Calculated properties

At the HSE06 hybrid DFT level, Ba3Mn3O7 in #9 shows a largest atomic moment of 3.81 μB, a magnetisation of 0.00 T and a lead of parallel spins over the best other order of -69 meV per magnetic atom.
In experiments on P2O5 (Pnma), the density is 2720 kg/m³ (layer form). In experiments on P2O5 (hexagonal, R3c), the cohesive energy is 4.9512 eV per atom (0 K). According to r2SCAN meta-GGA, o'-P2O5 has a density of 2.88 g/cm³, an energy above competing phases of -246 meV/atom and a cohesive energy of 5.09 eV/atom.
At the r2SCAN+rVV10 level, Bi2FeMoO7 in Cc shows a calculated band gap of 0.50 eV.
According to r2SCAN+rVV10, Li(CF4)2(PF6) in #146 has a volume of 12.0 Å³/atom.
According to r2SCAN+rVV10, the Sc4CoPd3Bi4 (310) surface in #215 has a surface energy of 1.41 J/m2.
According to r2SCAN meta-GGA, CaCuZnMnSe4 in #8 has a formation energy of -1.05 eV/atom.
According to r2SCAN meta-GGA, Cu4ZnS3 in C2 has a shear modulus of 27 GPa and a Young's modulus of 74 GPa.
According to DFT (PBEsol), the Sc2V5Fe4Ni2Sb7 (001) surface in #119 has a work function of 3.00 eV.
At the r2SCAN meta-GGA level, BaV3Au in #129 shows a calculated band gap of 0.00 eV.
According to r2SCAN meta-GGA, Mo3Ag2Si5 in Pmmn has a density of 7.39 g/cm³, an energy above competing phases of 67 meV/atom, a cohesive energy of 4.90 eV/atom and a states at Fermi level of 0.24 per eV per atom.
According to r2SCAN meta-GGA, spinel Cu2GeO4 has a calculated least direct gap of 1.60 eV.
At the r2SCAN+rVV10 level, MnFeSe2I in I41/amd shows a formation energy of -0.55 eV/atom.
At the r2SCAN meta-GGA level, WRu27Si26 in #221 shows a bulk modulus of 281 GPa.
At the r2SCAN+rVV10 level, Mg2OF2 in R-3m shows a net magnetic moment of 0.00 μB/atom.
At the PBEsol+DMFT at 600 K with a fixed double counting, paramagnetic level, Zr4V3CrAs4 in #6 (double counting: fixed, bands: pbesol, kelvin: 600) shows a paramagnet's gap by DMFT of 0.0 eV, a mass enhancement by DMFT of 1.45, an electronic heat capacity coefficient γ by DMFT, per formula unit of 29.3 mJ/(mol K²), a paramagnet's largest lasting local moment along one axis by DMFT of 0.89 μB and a largest instantaneous local moment along one axis by DMFT of 2.20 μB.
At the r2SCAN meta-GGA level, ZnGa2S4 in #227 shows a volume of 18.6 Å³/atom.